First-principles data

At the r2SCAN level, CuCd2AlS4 (I-4, no. 82) shows an electronic permittivity by r2SCAN of 5.91.

According to r2SCAN+rVV10, In2PbTe(110) surface (I-42d, no. 122) has a surface energy of 0.37 J/m².